Simulation summary

[r2SCAN meta-GGA] V3Mo2B6 in Cmmm, #65: interband contribution to ε_2 at 3 eV = 15, interband contribution to ε_2 at 5 eV = 13
[r2SCAN meta-GGA] Li3InPu3S8 in R-3m: In–S nearest-neighbor distance = 2.65 angstrom, Li–S nearest-neighbor distance = 2.74 angstrom, Pu–S nearest-neighbor distance = 2.76 angstrom
[r2SCAN meta-GGA] Ca2Pd2Bi in Immm: optical dielectric constant (real part, 633 nm) = 2.6, imaginary dielectric function ε_2(633 nm) = 18
[r2SCAN meta-GGA] NiCuAuZn in F-43m, #216: free-carrier plasma frequency = 7.30 eV, Fermi velocity v_F (rms) = 8.15 ×10⁵ m/s, ρλ = 7.53 ×10⁻¹⁶ Ω m²
[r²SCAN+U] Ba(VO)2(PO4)2 in P21/c, #14: electron effective mass m_e* at 17° to [101] = 15 m₀, effective mass of electrons along the crystallographic b axis = 24 m₀
[r2SCAN meta-GGA] Ni2Cu5Zn5 in C2/m, #12: Ni–Zn nearest-neighbor distance = 2.48 angstrom, Cu–Zn nearest-neighbor distance = 2.51 angstrom, Ni–Cu nearest-neighbor distance = 2.53 angstrom, NN Cu–Cu separation = 2.54 angstrom
[r²SCAN shifted to the HSE06 gap] Na3Y3ZrS8 in R-3m, #166: refractive index in the long-wavelength limit = 2.27, ε_inf = 5.17, refractive index at 589 nm = 2.41, long-wavelength birefringence = 0.162, birefringence at a wavelength of 589 nm = 0.210, constringence = 11
[r2SCAN meta-GGA] Nb2Ni9Au in P4/mmm, #123: enthalpy of formation = -0.2 eV/atom
[r²SCAN+U] Co2P3O10 in P21/m: b-axis hole effective mass = 0.86 m₀
[r²SCAN shifted to the HSE06 gap] Na3CuO3 in P42/mnm: direct-transition absorption onset at α = 1 × 10⁴ cm⁻¹ = 2.78 eV, calculated absorption onset relative to the band gap = 0.00 eV, direct-transition absorption onset at α = 10 × 10⁴ cm⁻¹ = 2.82 eV, α_direct at λ = 589 nm = 0.00 per μm, photovoltaic efficiency limit of a 0.5 μm film from direct optical transitions = 7.4 %
[r²SCAN+U] Cu2FeO4 in I41/amd, #141: volume scaling exponent of the magnetic moment = 0.01, incompressibility K = 72.6 GPa
[r²SCAN shifted to the HSE06 gap] LiRa2AtO6 in Fm-3m, #225: refractive index in the long-wavelength limit = 2.01, ε_inf = 4.02, refractive index at 589 nm = 2.09, direct-transition absorption onset at α = 1 × 10⁴ cm⁻¹ = 2.83 eV, calculated absorption onset relative to the band gap = 0.48 eV, direct-transition absorption onset at α = 10 × 10⁴ cm⁻¹ = 3.32 eV
[r²SCAN+U] NaCoH2BP2O9 in P21/c, #14: bulk modulus B = 64 GPa
[r2SCAN meta-GGA] Sc2Pt2SbAs in Pm: elastic constant C44 = 56.9 GPa, elastic constant C55 = 50.0 GPa, elastic constant C66 = 49.3 GPa, elastic constant C15 = 0.1 GPa, elastic constant C25 = 10.9 GPa, elastic constant C35 = -10.7 GPa
[r²SCAN+rVV10] La5NSe4 in I4/mmm, #139: optical dielectric constant (real part, 633 nm) = -0.42, imaginary dielectric function ε_2(633 nm) = 1.9
[r2SCAN meta-GGA] Sr3Ir2Ga4 in C2/m, #12: density of states at the Fermi level = 0.54 per eV per atom